Computed values

formula  case  functional  remark  σ_surf along the 7.29 Å cell vector (tension-positive convention) [N/m]  tension-positive surface stress at right angles to the cell's 7.29 Å side [N/m]  shear surface stress along the 7.29 Å cell edge (absolute value) [N/m]
substrate-free Hf₀.₅Zr₀.₅O₂ film 12 cation layers thick, cut parallel to the (011) plane of the antipolar Pbca crystal  indices defined for lattice constants 10.0, 5.2, 5.1 Å, hafnium and zirconium occupying alternate planes, nothing adsorbed  r2SCAN+rVV10  not checked against measurements  5.54  -0.68  1.65